Computed values

Within PET-OMAD-S (machine-learned potential), IrPd2Au3 (C2/m) is found to have a shear modulus (Hill average) of 54.01 GPa, a Young's modulus (Hill average) of 148.6 GPa, a Poisson's ratio (Hill average) of 0.375, a longitudinal speed of sound in a polycrystal of 3.908 km/s, a transverse speed of sound in a polycrystal of 1.747 km/s and an elastic Debye temperature of 235.0 K.

Within GGA-PBE, rutile VO2 (P42/mnm) is found to have a formation energy of -2.4 eV/atom. In experiments on it, the formation enthalpy is -713 kJ/mol (tetragonal).